crystal, space group, method, k_film(193 nm), refractive index n of the film at 193 nm
tetragonal TaTiAlO6, "P42nm, #102", "r2SCAN with the gap of HSE06, with independent particles", 0.89, 2.34